{"compound": "tetragonal Cu2ZnBr4 (101) surface", "space_group": "No. 121", "system": "14.9 Å thick layer", "method": "HSE06 hybrid DFT", "VBM depth below vacuum [eV]": 6.6}
{"compound": "triclinic PbCdS2", "space_group": "No. 1", "system": "neutral S_Pb center (site 3 of 3), relative to the pure elements, supercell of 24 atoms", "method": "r2SCAN+rVV10", "E_form [eV]": 2.2}
{"compound": "rhombohedral Pb2CdSn2S5", "space_group": "No. 166", "method": "HSE06 hybrid DFT", "calculated bandgap energy [eV]": 0.6}
{"compound": "AgAuCu12Ga2", "space_group": "Imm2", "method": "BEEF-vdW", "remark": "doubtful: it includes the strain energy of another functional's geometry", "heat of formation [eV/atom]": 0.0}
{"compound": "Ca2Ir2Ni", "space_group": "Immm", "system": "(100) surface, 10.8 Å film", "method": "r2SCAN+rVV10", "remark": "doubtful: it includes the strain energy of another functional's geometry", "E_surf [J/m^2]": 1.6}
{"compound": "orthorhombic BaMg2S3", "space_group": "No. 71", "system": "Se_S center (6-fold site), substitution level 1/27", "method": "BEEF-vdW", "remark": "doubtful: it includes the strain energy of another functional's geometry", "substitution energy E_sub [eV]": 0.4}
{"compound": "orthorhombic P4N6O", "space_group": "No. 58", "method": "HSE06 hybrid DFT", "lattice parameter along the a axis [Å]": 6.124, "b lattice parameter [Å]": 6.855, "unit-cell parameter c [Å]": 6.826}
{"compound": "rhombohedral BeZn3Se4", "space_group": "No. 160", "method": "DFT (PBEsol)", "cell volume per atom [Å³ per atom]": 21}
{"compound": "YZr5N6", "space_group": "C2/m", "method": "r2SCAN+rVV10", "mean density of states in a window of roughly ±0.4 eV centred on E_F [states/eV per atom]": 0.299}
{"compound": "Au5Ga2Sn2", "space_group": "P-1", "method": "PET-MAD-S 1.6 (machine-learned potential)", "heat of formation [eV/atom]": -0.1}
{"compound": "orthorhombic Ba2AuSn3", "space_group": "No. 69", "system": "Pd_Au center, substitution level 1/4", "method": "HSE06 hybrid DFT", "mean density of states in a window of roughly ±0.4 eV centred on E_F [states/eV per atom]": 0.316}
{"compound": "tetragonal Sr2CaLaIr", "space_group": "No. 123", "system": "Mn_Ir center, substitution level 1/6", "method": "r2SCAN meta-GGA", "substitution energy E_sub [eV]": 2.3}
{"compound": "hexagonal MoTe2 (molybdenum(IV) telluride)", "space_group": "No. 187", "system": "atomically thin sheet, thickness of 2 layers", "method": "rVV10", "orientationally averaged effective hole mass (harmonic average) [m₀]": 0.705}
{"compound": "trigonal Hf3TiSSe7", "space_group": "No. 156", "system": "neutral Li_i center, relative to the pure elements, supercell of 36 atoms", "method": "PET-OMAD-S+D3(BJ) (machine-learned potential)", "E_form [eV]": -1.9}
{"compound": "tetragonal WMoPt4 (110) surface", "space_group": "No. 123", "system": "7.8 Å thick layer", "method": "HISS+SOC", "calculated bandgap energy [eV]": 0.0}
{"compound": "orthorhombic HgZnS2 (100) surface", "space_group": "No. 33", "system": "10.2 Å thick layer", "method": "HSE12s", "calculated lowest direct band-gap energy E_dir [eV]": 2.229}